DFT results

Formula & Case & Theory & Remark & Proportion of sites with a stable charge of +1 [%] \\
\hline
H-occupied O vacancy in amorphous In-Sn oxide with In:Sn = 9:1 & 8 sampled sites that can trap electrons, Fermi level at the conduction band minimum & DFT-HSE06 & a learned potential made the glass; not checked against measurements & 100 \\